Calculated properties

ZrGa$_2$ intermetallic (Cmmm, #65), (0 1 0) face, t$_{film}$ = 12.8 Å by r²SCAN (remark: doubtful: the k-mesh, or the interpolation on it, may be too coarse) => DOS within ~0.2 eV of E$_F$ 0.323 states/eV per atom